Computed values

[HSE06 ΔSCF on r2SCAN geometries] amorphous InGaZnO4 of low density (5.24 g/cm³), O atom (neighbours Zn at 1.92 Å (which has 4 O), Zn at 1.97 Å (4 O), Zn at 2.13 Å (4 O), In at 2.17 Å (6 O)), defect-free, quenched sample 5 (remark: not checked against measurements; a learned potential made the glass): O 1s XPS binding energy shift vs. the mean over O atoms in the defect-free film = -0.44 eV